- low-density a-InGaZnO$_{4}$ model with ρ = 4.75 g·cm⁻³, O vacancy holding two H (charge +1; as H2; the missing O was bonded to 2 In, 1 Ga and 1 Zn; nearest metals Zn at 2.2 Å, Ga at 2.3 Å, In at 2.6 Å, In at 2.6 Å and Ga at 3.2 Å): HSE06 on r2SCAN geometries (remark: not checked against measurements; a learned potential made the glass; this form is never the stable one in HSE06) standard deviation of the whole ESR pattern from In, Ga and H hyperfine splittings 75.2 mT, standard deviation of the whole ESR pattern from In, Ga and H hyperfine splittings (without the nucleus that adds most) 47.8 mT, participation ratio of the spin (as a share of a cell of about 170 atoms) 0.042
- amorphous In-Ga-Zn oxide (In:Ga:Zn = 3:1:2), O vacancy holding one H (charge 0; as H on metal; the missing O was bonded to 3 In; nearest metals In at 2.0 Å, In at 2.2 Å, In at 2.4 Å, Zn at 3.4 Å and Zn at 3.5 Å): DFT (r2SCAN) (remark: not checked against measurements; a learned potential made the glass; it may ionize in a larger cell; this form is never the stable one in HSE06) standard deviation of the whole ESR pattern from In, Ga and H hyperfine splittings 707.9 mT, standard deviation of the whole ESR pattern from In, Ga and H hyperfine splittings (without the nucleus that adds most) 83.2 mT, participation ratio of the spin (as a share of a cell of about 170 atoms) 0.030
- a-In–Ga–Zn–O with cation ratio In:Ga:Zn = 4:1:1, O vacancy (charge +1; the missing O was bonded to 2 In and 1 Ga; nearest metals In at 1.5 Å, Ga at 2.6 Å, In at 2.7 Å, Zn at 3.2 Å and In at 4.7 Å): HSE06 on r2SCAN geometries (remark: not checked against measurements; a learned potential made the glass; this form is never the stable one in HSE06) standard deviation of the whole ESR pattern from In, Ga and H hyperfine splittings 662.0 mT, standard deviation of the whole ESR pattern from In, Ga and H hyperfine splittings (without the nucleus that adds most) 8.6 mT, participation ratio of the spin (as a share of a cell of about 170 atoms) 0.019
- a-In–Ga–Zn–O with cation ratio In:Ga:Zn = 2:3:1, O vacancy (charge +1; the missing O was bonded to 1 In, 1 Ga and 1 Zn; nearest metals Ga at 1.7 Å, Zn at 2.0 Å, In at 2.1 Å, In at 3.2 Å and Zn at 3.5 Å): DFT (r2SCAN) (remark: not checked against measurements; a learned potential made the glass; this form is never the stable one in HSE06) standard deviation of the whole ESR pattern from In, Ga and H hyperfine splittings 555.2 mT, standard deviation of the whole ESR pattern from In, Ga and H hyperfine splittings (without the nucleus that adds most) 27.7 mT, participation ratio of the spin (as a share of a cell of about 170 atoms) 0.029